Formula  Space group  System  Functional  Remark  ⁶⁹Ga isotropic hyperfine coupling [MHz]  Ga-69 dipolar hyperfine constant A_dip (A∥ = A_iso + 2A_dip) [MHz]
wurtzite GaN  P63mc, no. 186  In(Ga)–Fe(Ga), charge +1, spin 2, about Cs symmetry, nucleus: Ga with 4 N at 1.93 to 1.96 Å, 3.24 Å from the atom with the most spin, mean of 2 alike  DD-PBE0 on HSE06 geometries  the isotropic part lacks core polarization  11.6  1.93